{"compound": "monoclinic Sc2InAlN4", "space_group": "Cm, monoclinic", "system": "under 5 GPa", "method": "DFT-PBE", "harmonic mean of the directional hole effective masses [m_e]": 0.517}
{"compound": "SnCdSe2", "system": "two-dimensional structure, uniaxial strain of +1.5% parallel to the shortest primitive vector", "method": "r2SCAN+D3(BJ)", "harmonic mean of the directional hole effective masses [m_e]": 0.691, "E(ε) − E(0) [meV per atom]": 1.056, "uniaxial membrane stress (negative in compression) [N/m]": 0.434}